First-principles data

Calculations on tetragonal HfN2Nb in P4/mmm with rev-vdW-DF2 yield a mean density of states in a window of roughly ±0.2 eV centred on EF of 0.417 states/eV per atom and a mean magnitude of the group velocity on the Fermi surface of 8.784 10⁵ m/s.
Calculations on CaCu5-type Cu5Y ((0001)-plane biaxial strain: -0.5%) with optB88-vdW (remark: doubtful: the average over energy may be far from the value at the Fermi level itself, and can even change the other way) yield a mean density of states in a window of roughly ±0.2 eV centred on EF of 0.525 states/eV per atom.
With DFT-PBE, we obtain for NiAl2 in I4/mmm (+6.75% shear strain between [001] and [100]) a mean density of states in a window of roughly ±0.2 eV centred on EF of 0.276 states/eV per atom, a mean magnitude of the group velocity on the Fermi surface of 7.722 10⁵ m/s, a ΔE vs. the undeformed cell of 20.58 meV/atom and a τ_shear of 7.066 GPa.
With DFT (LDA), we obtain for TiSi in Cmmm (at 7.5 GPa) a mean density of states in a window of roughly ±0.2 eV centred on EF of 0.481 states/eV per atom.
With DFT-PBE, we obtain for rhombohedral PtRu3 in R-3m a mean density of states in a window of roughly ±0.2 eV centred on EF of 1.005 states/eV per atom and a mean magnitude of the group velocity on the Fermi surface of 5.157 10⁵ m/s.
With DFT-r2SCAN, we obtain for PdPt2 in P-3m1 (on the lattice of PdNi2) a mean density of states in a window of roughly ±0.2 eV centred on EF of 1.259 states/eV per atom and a mean magnitude of the group velocity on the Fermi surface of 4.612 10⁵ m/s.
Calculations on trigonal MoSSe3Ta in P3m1 with PBE+D3(BJ) yield a mean density of states in a window of roughly ±0.2 eV centred on EF of 0.443 states/eV per atom.
Calculations on tetragonal AlCuLa2 in P4/mmm (uniaxially strained by -1% along [001]) with DFT-PBEsol yield a mean density of states in a window of roughly ±0.2 eV centred on EF of 0.880 states/eV per atom and a mean magnitude of the group velocity on the Fermi surface of 3.172 10⁵ m/s.
With DFT-PBE, we obtain for orthorhombic Se4TaV in Cmmm (uniaxially strained by -0.75% along [001]) a mean density of states in a window of roughly ±0.2 eV centred on EF of 0.689 states/eV per atom, a spin polarisation in the vicinity of the Fermi level of 72.42 %, a maximum local spin moment of 1.565 μ_B, a ΔE vs. the undeformed cell of 0.233 meV/atom and a uniaxial stress (tension positive) of -0.450 GPa.
Calculations on HfTi3NbN5 in R3m (+1% biaxial strain in the (0001) plane, other dimensions held) with DFT-r2SCAN yield a mean density of states in a window of roughly ±0.2 eV centred on EF of 0.415 states/eV per atom.
With r2SCAN+rVV10, we obtain for hexagonal GePd6Si2 in P-62m ((0001)-plane biaxial strain: +3%) a mean density of states in a window of roughly ±0.2 eV centred on EF of 0.200 states/eV per atom.
Calculations on VTiSi4 in Amm2 with MS2 yield a mean density of states in a window of roughly ±0.2 eV centred on EF of 0.441 states/eV per atom.
With PW91, we obtain for tetragonal CoFe2Ni in P4/mmm ((001)-plane biaxial strain: -0.5%) a mean density of states in a window of roughly ±0.2 eV centred on EF of 0.999 states/eV per atom, a mean magnitude of the group velocity on the Fermi surface of 3.058 10⁵ m/s, a spin polarisation in the vicinity of the Fermi level of -68.37 % and a maximum local spin moment of 2.631 μ_B.
With DFT-PBEsol, we obtain for cubic MnSn in P213 (keeping the MnGe lattice) (remark: doubtful) a mean density of states in a window of roughly ±0.2 eV centred on EF of 0.844 states/eV per atom.
Calculations on orthorhombic AgCoCu in Imm2 (under 6 GPa) with DFT (LDA) (remark: doubtful: the average over energy may be far from the value at the Fermi level itself, and can even change the other way) yield a mean density of states in a window of roughly ±0.2 eV centred on EF of 1.363 states/eV per atom.
Calculations on rhombohedral Al3AuHf2 in R-3m ((11-20)-plane biaxial strain: +1.2%) with vdW-DF-cx yield a mean density of states in a window of roughly ±0.2 eV centred on EF of 0.706 states/eV per atom, a ΔE vs. the undeformed cell of 4.485 meV/atom and an average in-plane stress (tensile positive) of 3.324 GPa.